According to r2SCAN+rVV10, a w-Al₀.₆₇Sc₀.₃₃N(0001) capacitor (Mo(110) electrodes, shorted, V = 0) (8 cation planes thick, ordered alloy with zigzag chains of the rarer cation, bcc Mo strained to fit the film, abrupt single-domain model, with 1/3 H added for each outermost cation at its top interface, polarized toward the top interface) (remark: not checked against measurements) has an E_z in the film (+z along the out-of-plane polarization) of 1.7 MV/cm.
According to PBEsol on r2SCAN+rVV10 geometries, a shorted FeCAP made of (001)-oriented Pca21 Hf₀.₅Zr₀.₅O₂ and W(110) electrodes (8-cation-layer monodomain film, cation-ordered, biaxially strained by +1%, sharp interfaces, bcc W electrodes strained to the film lattice, P referenced to cubic fluorite) (remark: not checked against measurements) has an E_z in the film (+z along the out-of-plane polarization) of 2.8 MV/cm.
According to TASK on r2SCAN+rVV10 geometries, a shorted FeCAP made of (001)-oriented Pca21 Hf₀.₅Zr₀.₅O₂ and Mo(110) electrodes (N = 8 cation planes, ordered solid solution, bcc Mo coherently strained to the film, abrupt single-domain slab, P measured from cubic Fm-3m fluorite, one monolayer of Ta in place of the top electrode's first plane, polarized toward the top interface) (remark: not checked against measurements) has an E_z in the film (+z along the out-of-plane polarization) of -2.3 MV/cm.
According to PBEsol on r2SCAN+rVV10 geometries, a polar o-phase (Pca21) Hf₀.₅Zr₀.₅O₂ (111) layer between two grounded Pt (111) contacts (6 cation planes thick, ordered alloy, fcc Pt strained to fit the film, abrupt single-domain model, polarization counted from cubic fluorite, with 1/2 N added for each outermost cation at its top interface, polarized away from the top interface) (remark: not checked against measurements; an electrode reconstructed) has an E_z in the film (+z along the out-of-plane polarization) of -2.7 MV/cm.